Computed values

Within RPBE + harmonic transition-state theory on rescaled r2SCAN geometries and vibrations, carbon hopping between interstitial positions in Ti2N (dititanium nitride) [P42/mnm, tetragonal] (C on the N site with that atom kicked out in the ground state, along the fastest diffusion direction, [001]) (remark: not checked against measurements; the lowest interstitial has a host atom off its site, which may take a high barrier to reach; in the undisturbed crystal it would dissolve less, bind to vacancies much more strongly and perhaps move faster; reaching this path from the most stable site may cost more) is found to have a log₁₀ D (D in m²/s) at 100 °C of -18.2, a log₁₀ D (D in m²/s) at 400 °C of -13.4, a log₁₀ D (D in m²/s) at 800 °C of -11.1, an Arrhenius activation energy Ea of diffusion at 400 °C of 0.81 eV and a base-10 logarithm of the Arrhenius prefactor for diffusion in m²/s at 400 °C of -7.3.

Reacted trisilylamine (split into H7NSi3 (on Co and Si), H (on Co) and H (on Co and Si)) on clean CoSi2(111) with the surface stacking sequence Si/Co/Si (coverage = 0.91/nm2) was studied in r2SCAN on r2SCAN+rVV10 geometries (remark: other products may be lower), where its work function with the adsorbate present equals 4.57 eV.

Within rev-vdW-DF2//r2SCAN+rVV10, CH3F adsorbed on β-Si3N4(0001) with 6.0 NH2 and 6.0 NH per nm² (coverage 0.67 per nm², intact) (remark: not checked against measurements) is found to have an Ead (negative values indicate attraction to the surface) of -0.23 eV.

The reaction H2O(g) → O(surface) + H2(g) on aluminum (110) surface, bare before adsorption, with 6.7 × 10¹⁴ O atoms/cm² adsorbed (0.90 nm² supercell) was studied in RPBE//r2SCAN+rVV10 (remark: r2SCAN+rVV10 missed its lab check; a rebuilt layer, which a real surface needn't reach), where its mean ΔE_rxn from zero up to this coverage equals -1.72 eV.

the first transition state for Hf–O bond cleavage in Hf(OH)3-OHf(OH)3 (HfO2 cluster model) by HBr in water (3 further explicit waters, etchant at 1 mol/L, its parts already together, a path on which the metal first binds the new group; at this point: Hf-Br forms) was studied in B3LYP-D4/C-PCM, where its Hf–O_LG distance (LG: leaving group) equals 2.118 Å, its imaginary frequency (absolute value) equals 39 cm⁻¹, its interatomic distance r(Hf-Br) for the developing bond equals 3.759 Å and its ∠(incoming group···central atom–leaving group) equals 57 deg.

A C atom (bonded to 3 H and N; one of 2 alike) of intact adsorbed HNMe2 on Ru(0001) surface with a 1/4 ML p(2×2) oxygen adlayer in hcp hollow sites (coverage = 0.99/nm2) was studied in PBEsol ΔSCF on r2SCAN+rVV10 geometries (remark: not checked against measurements), where its core-level C 1s binding-energy shift (relative to C bonded to 3 H and N in gaseous HNMe2, after adding the adsorbate-free surface's work function) equals -0.75 eV.

The reaction [C4H10N]* + MoCl5 → Cl* + [C4H10N]MoCl4 at a full inhibitor layer of butylamine (bound by BuNH2 → C4H10N* + ½ H2; 6.1 per nm²) on bare (110) face of tungsten (10 Pa gas pressure, 1.48 nm² cell) was studied in transition-state theory on r2SCAN+rVV10 (remark: not checked against measurements; each molecule is taken to wait as the bound ion; from a constrained structure, not a true saddle; other bonds change too; the top may be a constrained point on the way into the layer; with estimated vibrations), where its log10 of the back-reaction rate constant in s⁻¹ at 400 °C equals 6.3.

Within optB88-vdW on rev-vdW-DF2 geometries, an ordered monolayer of the thiol C4H10S (R-SH → RS* + H*, R = butyl, H* on a surface anion) on bare wurtzite ZnO(10-10) (molecules packed at 2.98 per nm², 1 to a cell) (remark: not checked against measurements) is found to have a ΔE_rxn per molecule (vs uncoated surface + gas, negative if favourable) of -2.34 eV.

Within r2SCAN+rVV10 on r2SCAN geometries, interstitial Ga in a-SiCN:H with 21 at.% H (ensemble mean over amorphous models, lowest-energy site in each) (remark: not checked against measurements; the glass is a bond-switching model; the guest binds to a flaw of the glass in some cells) is found to have a trap level Et − Ev (+3/+1) of 0.24 eV and a trap level Et − Ev (+1/0) of 1.55 eV.

Within B2GP-PLYP-D3(BJ)//ωB97X-D3(BJ), the gas-phase dissociative ionization e⁻ + Pd(acac) → Pd⁺ + acac + 2 e⁻ (acac: acetylacetonato) (remark: not checked against measurements) is found to have a thermodynamic threshold (T = 0 K) of 10.95 eV.

Within HSE06, an adatom of H on free-standing monolayer 1T-SnS2 (remark: such sites, shapes and spins missed their lab check) is found to have a h_H above the outer atomic plane (q = 0) of 0.90 Å, a Bader charge on H (q = 0) of 0.05 e, a total magnetic moment (spin only) in charge state -1 of 0.0 Bohr magnetons, a dNN(H–S), q = -1 of 1.37 Å, a h_H above the outer atomic plane (q = -1) of 0.74 Å and a Bader charge on H (q = -1) of 0.02 e.

interstitial Li inside the layer in free-standing monolayer 2H-MoSe2 was studied in rev-vdW-DF2 (remark: the same atoms are lower as another defect; such values missed their lab check), where its trap level Et − Ev (0/-1) equals 1.04 eV, its trap depth Ec − Et (0/-1) equals 0.45 eV, its Fermi-level position of the 0/-1 charge-state transition, with the vacuum level as zero equals -4.49 eV, its trap level Et − Ev (-1/-2) equals 1.97 eV, its trap depth Ec − Et (-1/-2) equals -0.48 eV and its Fermi-level position of the -1/-2 charge-state transition, with the vacuum level as zero equals -3.56 eV.